First-principles data

GeTi3C3Sn (Pmmm)
functional: r2SCAN meta-GGA
theoretical Eg: 0.00 eV